Calculated properties

* monoclinic In6AlGaN8 in #8: SevenNet-0 (machine-learned potential) bulk modulus 131 GPa
* cubic Ge7C in #215: GFN1-xTB (tight binding) bulk modulus 84 GPa
* low-cristobalite aluminum phosphate: MACE-MPA-0 (machine-learned potential) bulk modulus 15 GPa [experimental value: AlPO4 (berlinite, P3121): bulk modulus 36 GPa (single crystal, isothermal, pressure derivative assumed 4, static compression)]
* trigonal MnFe2Co in #156: DFT (PBEsol) bulk modulus 314 GPa